Crystal; Symmetry; Theory; Photon energy hν at the 1 per micron onset of direct absorption [eV]; Computed excess of the optical onset over the energy gap [eV]; Photon energy hν at the 10 per micron onset of direct absorption [eV]; Linear absorption coefficient (direct transitions, 589 nm) [per μm]; Ideal PCE at 0.5 μm absorber thickness (direct transitions only) [%]
C13H20O7; P21; r2SCAN+rVV10 shifted to the HSE06 gap; 6.26; 0.05; 6.35; 0.00; 0.0